DFT results

DFT-PBEsol gives the (110) surface of galena (PbS) (t$_{film}$ = 12.5 Å) a γ$_{surf}$ of 0.40 J m-2. DFT (LDA) gives CdHg$_{3}$Te$_{4}$ (space group Pm$\bar{3}$m) a density of 9.624 g/cc, a nearest-neighbor distance averaged over all atoms of 2.978 Å, a unit cell dimension a of 5.956 Å, an average distance d$_{avg}$ from Cd to the 6 nearest atoms of 2.978 Å and an average distance d$_{avg}$ from Hg to the 6 nearest atoms of 2.978 Å. DFT (LDA) gives a neutral vacant Zr site (Va$_{Zr}$) in ZrSiS (space group P4/nmm) (24-atom host supercell) a mean outward displacement of first-shell atoms from the defect site of -0.011 Å and a maximum host-atom displacement of 0.099 Å. PET-OMat-S (machine-learned potential) gives Cd$_{5}$S$_{3}$SeTe (space group R3m) a lowest q = 0 optical phonon frequency ν$_{opt}$ (minus sign if imaginary) of 21.16 cm-1. vdW-DF-C09 predicts that the (010) surface of TiNbO4 (space group Cmmm) (10.2 Å film) has a γ$_{surf}$ of 0.99 J m-2. HSE06+D3(BJ)-ATM gives the (11-20) surface of Zn2SSe (space group P3m1) (9.9 Å film) an ionization energy of 6.54 eV. DFT-r2SCAN gives the neutral P self-interstitial (P$_{i}$) in Ga$_{4}$AsPSb$_{2}$ (space group Pm) (vs. pure elements, 32 atoms/cell) an E$_{form}$ of 2.15 eV. PET-OMAD-S (machine-learned potential) predicts that W14TaMo (space group I-42m) has a formation energy from the elements of 0.09 eV per atom.